First-principles data

Calculations on a Ga atom (neighbours O at 1.83, 1.84, 1.86 and 1.88 Å; nearest metal Zn at 2.88 Å) in amorphous 3:2:1 indium-gallium-zinc oxide (sample 1, generated by quenching, no defect introduced) with DFT-r2SCAN (remark: not checked against measurements; a learned potential made the glass) yield an initial-state Ga 1s core-level shift (CLS) from the mean Ga binding energy in the defect-free film of 0.05 eV.

Calculations on an isolated pair of neutral W atoms (lowest electronic state found, relative to the separate atoms) with scalar-relativistic Hartree-Fock (remark: not checked against measurements) yield an interaction energy at a separation of 0.45 Å of 7245.8 eV, an interaction energy at a separation of 0.5 Å of 5087.2 eV, an interaction energy at a separation of 0.6 Å of 2571.9 eV, an interaction energy at a separation of 0.7 Å of 1383.8 eV, an interaction energy at a separation of 0.8 Å of 781.3 eV and an interaction energy at a separation of 0.9 Å of 453.4 eV.

Calculations on acac loss from adsorbed MoO(acac), giving MoO* + acac*, on Mo(321) (acac: acetylacetonate) with r²SCAN+rVV10//rev-vdW-DF2 (remark: the same calculation in rev-vdW-DF2 missed its lab check; the barrier may be far too high, as the path may not begin at the reactant's lowest pose; no saddle, as the path falls straight to the products) yield a barrier along the proposed path, relative to the adsorbed reactant of 1.52 eV.

Calculations on the gas-phase reaction SeHBr → Se + HBr with r²SCAN-D4//PBE0-D3(BJ) (remark: not checked against measurements) yield a ΔH_rxn at 298 K of 166.8 kJ/mol.

With DFT-r2SCAN, we obtain for a Ga atom (bonded to 4 O; 3.71 Å from the defect) at an O vacancy holding two H (charge 0; as two H on metals; the missing O was bonded to 1 In and 2 Ga; nearest metals Ga at 2.1 Å, Ga at 2.4 Å, In at 2.5 Å, Ga at 2.9 Å and Ga at 3.3 Å) in amorphous 1:4:1 indium-gallium-zinc oxide (remark: not checked against measurements; a learned potential made the glass; with the core hole its sign may differ) an initial-state Ga 1s core-level shift (CLS) from the mean Ga binding energy in the defect-free film of 0.14 eV and an initial-state ΔBE(Ga 1s) vs. the same atom without the defect of -0.10 eV.

With r²SCAN + Boltzmann transport with a constant mean free path, we obtain for KB6 in Pm-3m (r2SCAN structure) (remark: this method missed its lab check) an apparent carrier density 1/(e·abs(⟨RH⟩)) at 295 K of 1.78 ×10²² cm⁻³ and a Hall mobility per nm of mean free path at 295 K of 2.00 cm2/V·s.

With transition-state theory on r²SCAN+rVV10, we obtain for the reaction SiH3* → SiH2* + H* (decomposition of an adsorbed fragment; the group's H moves to a surface Si atom that is three or more bonds from its site, and its Si atom bonds to a surface Si atom that is two bonds from its site) at the two atoms of one dimer (Si-SiH3 and Si-H) on (001)-(2×1) surface of Si, clean away from the reaction site (surface cell area 2.36 nm²) (remark: this method missed its lab check on barriers; a bare dimer is flat rather than buckled in some state; a spin crossing wasn't calculated) a log10(k/s⁻¹) at 400 °C of 6.1, a log10(k/s⁻¹) at 600 °C of 7.5, a log10(k/s⁻¹) at 800 °C of 8.5 and a log10(k/s⁻¹) at 1000 °C of 9.1.

Calculations on an extra Si atom adsorbed on the terminating Si layer of CsCl-type OsSi(111) (unreconstructed surface, lowest-energy termination) with RPBE (remark: not checked against measurements; this ideal face wouldn't be stable in equilibrium) yield a 300 °C effective formation energy referred to the bulk crystal at stoichiometry of 0.03 eV.

Calculations on a Si vacancy near the interface of HfO2/SiO2 on Si0.75Ge0.25(001) strained to Si (1.7 Å into the Si0.75Ge0.25 from interface 1, the upper (001) face of Si0.75Ge0.25 against SiO2, at a site bonded to 1 Ge + 3 Si, Fermi level at the VBM of Si0.75Ge0.25, against Si) with DFT-r2SCAN (remark: one site in one model; includes a wider rearrangement of the stack; not checked against measurements) yield a defect formation energy in charge state -1 of 3.30 eV.

With optB86b-vdW on r²SCAN geometries, we obtain for Mo diffusing by the vacancy mechanism in TiSi2 in Fddd, no. 70 (replacing titanium, with a titanium-site vacancy as its partner, axes labelled in order of increasing length a, b, c) (remark: not checked against measurements; activation energies built on it missed their lab check) a 3D migration barrier of 4.97 eV and a highest transition-state energy among the impurity hops, referenced to the ground-state impurity–vacancy complex of 4.97 eV.

Calculations on Sn(NMe2)4 adsorbed on Si0.5Ge0.5(100), with OH on each dimer's Si and H on its Ge, on alternate sides of the row (coverage 0.82 per nm², reacted: SnC8H26N4 (with H2 from the surface, on Ge)) with r²SCAN+rVV10 (remark: not checked against measurements; one random arrangement of the alloy; other products may be lower) yield a ΔE_ads, reactive, from the gas phase (exothermic < 0) of -2.27 eV.

Calculations on the reaction Si-O + NH3 → Si-NH2 + H-O of one molecule with one Si-O bond in porous OSG (SiCOH) with CH3/Si = 2/3 (Si27C18O45H54 cell) (at one 1.63 Å bond picked for a low product, with the attacked Si bonded to 3 O and 1 C, and the leaving O to 2 Si at an angle of 138° to the bond, with the molecule beside it, before it reacts) with r²SCAN+rVV10 (remark: the glass is a bond-switching model) yield a distance between the attacked Si and the leaving O of 1.63 Å, a Si(attacked)–N(molecule) distance of 3.80 Å, a distance d(N–H) between the molecule's N and the H being transferred of 1.02 Å and a distance between the leaving O and the transferred H of 3.40 Å.

With DFT-r2SCAN, we obtain for wurtzite Ga0.75Sc0.25N containing 2.08 at.% gadolinium relative to total cations (fully relaxed, single Ga35Sc12GdN48 SQS, single domain) (remark: not checked against measurements) a C11 of 291 GPa, a C12 of 136 GPa, a C13 of 117 GPa, a C33 of 260 GPa and a C44 of 78 GPa.

With DFT-PBEsol, we obtain for La2Sn5 in Cmmm, no. 65 (r²SCAN geometry, a < c < b setting) a ⟨vF⟩ of 5.74 ×10⁵ m/s.

Calculations on the dissociation of gaseous Ti(NH2)2⁻ into Ti(NH2)⁻ and NH2 with ωB97M-V//ωB97X-D3(BJ) (remark: not checked against measurements) yield a fragmentation energy at 0 K of 3.73 eV.

Calculations on the gas-phase dissociation ZnMe(NSi2H6)⁻ → ZnMe + NSi2H6⁻ with ωB97M-V//ωB97X-D3(BJ) (remark: not checked against measurements) yield a fragmentation energy at 0 K of 1.26 eV.

Calculations on a Br atom (bonded to 3 Ir of the surface; one of 2 alike) of reacted Br2 (split into 2 × Br (on Ir)) on clean Ir(111) (coverage 0.98 × 10¹⁴ cm⁻²) with r²SCAN on r²SCAN+rVV10 geometries (remark: other products may be lower) yield a ground-state q_Bader(Br) of -0.21 e, a final-state partial charge on Br from Bader analysis, including the charge of the core hole of 0.10 e and an increase in the adsorbate's Bader electron population with the core hole (an overestimate of the charge transfer) of 0.71.

With harmonic transition-state theory on rev-vdW-DF2, we obtain for the reaction CuCl* + H* → Cu* + HCl* on Al-terminated θ-CuAl2(001) (remark: this method missed its lab check on barriers; the surface itself rearranges) a log10 of the site-normalized backward rate constant in s⁻¹ at unit coverages, 300 °C of 11.9.

Calculations on co-substituted orthorhombic HfO2 (space group Pbcn, No. 60) with cation-site occupancies of 12.5% Al and 6.25% Ge and 3.12% of the O sublattice unoccupied to balance the charge (cell and ions relaxed to zero stress, single Hf26Al4Ge2O62 SQS cell) with DFT-PBEsol (remark: not checked against measurements) yield a shortest lattice parameter of the pseudocubic cell of 4.856 Å, a middle pseudocubic lattice parameter of 5.125 Å and a largest of the three pseudocubic cell lengths of 5.602 Å.

With rev-vdW-DF2, we obtain for BuOH adsorbed on bare Cu(111) (adsorbed without dissociation, 1.14/nm²) (remark: the same calculation in r2SCAN+rVV10 missed its lab check) an energy of adsorption, negative when adsorption is favorable of -0.65 eV.

Calculations on the Si-terminated PtSi(011) slab with B substituted at one Si site 3.1 Å below the surface (lattice parameters b < a < c) with BEEF-vdW on rescaled rev-vdW-DF2 geometries (remark: the same calculation in rev-vdW-DF2 missed its lab check on pure metals) yield a substitution energy of B for Si (B referenced to gas-phase BH3 minus 3/2 H2, Si to solid Si) of 0.42 eV and a ΔE_seg (this site minus the equivalent site at 5.1 Å depth) of -0.07 eV.

Calculations on Hhfac adsorbed on Rh(211) (Hhfac: hexafluoroacetylacetone (enol)) with rev-vdW-DF2 (remark: this method missed its lab check on binding energies) yield a harmonic Gibbs free energy of adsorption at 10 Pa and 200 °C of -0.71 eV, a harmonic Gibbs free energy of adsorption at 10 Pa and 300 °C of -0.40 eV and a harmonic Gibbs free energy of adsorption at 10 Pa and 400 °C of -0.10 eV.

Calculations on a Si dopant on a Hf site complexed with a Sn dopant on a Hf site in monoclinic HfO2 (charge 0, atom: Sn with 6 O at 2.00 to 2.12 Å, part of the defect) with DFT-r2SCAN yield a Sn Bader charge q (ground state) of 2.55 e.

With DFT-r2SCAN, we obtain for an In atom (bonded to 6 O; 3.57 Å from the defect) at an O vacancy holding one H (charge +1; as H on metal; the missing O was bonded to 3 In and 1 Ga; nearest metals Ga at 1.9 Å, In at 2.2 Å, In at 2.4 Å, In at 2.6 Å and Zn at 3.3 Å) in underdense amorphous InGaZnO4 of density 5.53 g/cm³ (remark: not checked against measurements; a learned potential made the glass; includes a lasting rearrangement of the glass; without the cell's charged background, about 0.2 eV higher per unit of positive charge; with the core hole its sign may differ) an initial-state In 1s core-level shift (CLS) from the mean In binding energy in the defect-free film of -0.20 eV and an initial-state ΔBE(In 1s) vs. the same atom without the defect of 0.04 eV.

With ωB97M-V//r²SCAN+rVV10, we obtain for isopropoxodimethylaluminium adsorbed on a full inhibitor layer of acetic acid (bound by AcOH + OH* → C2H3O2* + H2O; 5.4 per nm²) on amorphous Al2O3 surface with an OH density of 7.2 nm⁻² (1.11 nm² surface unit cell) (remark: not checked against measurements; one patch of a glass that a learned potential made; the reference layer relaxed to a lower form; the slab has a lower form) a molecular adsorption energy (negative if bound) of -1.54 eV.

With TASK, we obtain for SrAg5 in P6/mmm (remark: not checked against measurements) a ρ₀λ product along a (constant mean free path approximation) of 16.9 ×10⁻¹⁶ Ω m², a ρλ along the c axis at constant λ of 8.09 ×10⁻¹⁶ Ω m² and a direction-averaged ρ₀λ product (constant mean free path approximation) of 12.4 ×10⁻¹⁶ Ω m².

Calculations on oxygen interstitial defect in amorphous In-Ga-Zn oxide of metal composition In:Ga:Zn = 2:1:1 (at a site where it rests at charge 0 as a peroxide ion, with O bonded to In at 2.25 Å, In at 2.30 Å, In at 2.63 Å, and O bonded to In at 2.18 Å, In at 2.29 Å, In at 2.30 Å, Fermi level at the conduction band minimum, against ½O2) with DD-PBE0 (remark: a learned potential made the glass; not checked against measurements, and a related check on crystals missed; a single hole may be bound too weakly; one site in one model; includes a lasting rearrangement of the glass) yield a formation energy in charge state -1 of 0.29 eV.

Calculations on an N vacancy near the interface of Si3N4 deposited on the polar faces of Al0.25Ga0.75N (3.4 Å into the amorphous Si3N4 from interface 1, the metal face, (0001), of Al0.25Ga0.75N against Si3N4, at a site bonded to 3 Si, Fermi level at the VBM of Al0.25Ga0.75N, against N2 molecules) with DFT-HSE06 (remark: one site in one model; not checked against measurements) yield a defect formation energy in charge state +1 of 2.49 eV.

With optB86b-vdW, we obtain for a bilayer of α-In2Se3-type Ga2Se3 (fourfold side down) sliding from AbBcA BaAcB to AbBcA CbBaC stacking (bottom-up stacking notation, uppercase anions) (remark: not checked against measurements; rough, as the gap is nearly or fully closed; sensitive to the choice of valence shells; a change to the β form may be easier than sliding) a sliding barrier (out of AbBcA BaAcB stacking) of 17.09 meV per unit cell, a sliding barrier per area (out of AbBcA BaAcB stacking) of 1.366 meV/Å² and a sliding barrier (out of AbBcA CbBaC stacking) of 16.35 meV per unit cell.

With DFT-HSE06, we obtain for Al on Si's site next to interstitial Cu in α-quartz SiO2 in P3221 (charge -1, spin 1/2, about C2 symmetry) (remark: this charge is never the stable one) a summed spin population Σρ(Al) of 0.00 electrons, a summed spin population Σρ(Cu) of 0.32 electrons, a summed spin population Σρ(O) of 0.44 electrons and a summed spin population Σρ(Si) of 0.24 electrons.

With HSE06 on r²SCAN geometries, we obtain for a Ga atom (bonded to 6 O at 1.89 to 2.23 Å) in Ga2O3 in the amorphous phase (sample 2, generated by quenching, no defect introduced) (remark: such values missed their lab check; a learned potential made the glass) a C_Q(⁷¹Ga) of 17.6 MHz.

Calculations on a N dopant on a C site in 4H-SiC in P6_3mc, no. 186 (4H polytype, C(h) site, q = +1, no phonon-carrier scattering, defect concentration 1×10²⁰ cm⁻³, directionally averaged) with HSE06 (partly with r²SCAN force constants) + T-matrix and Boltzmann transport (remark: the same calculation in r2SCAN missed its lab check on dopants that give free carriers) yield a lattice thermal conductivity κL at 300 K in the mass-only approximation for defect scattering of 470 W/(m·K).